{"compound": "ZnCu", "space_group": "#221", "system": "under uniaxial tension along [100], all other stress components relaxed", "method": "r2SCAN", "d_min(Cu–Cu) at peak stress (neighbor pairs of the unstrained lattice) [Å]": 2.87, "maximum Cu-Cu distance at maximum stress among pairs that are neighbors at zero strain [Å]": 3.03, "d_min(Zn–Zn) at peak stress (neighbor pairs of the unstrained lattice) [Å]": 2.87, "maximum Zn-Zn distance at maximum stress among pairs that are neighbors at zero strain [Å]": 3.03, "minimum Cu–Zn distance at maximum stress among atoms that are neighbors in the unstrained crystal [Å]": 2.53, "maximum Cu–Zn bond length at peak stress (bonds as defined in the unstrained crystal) [Å]": 2.53}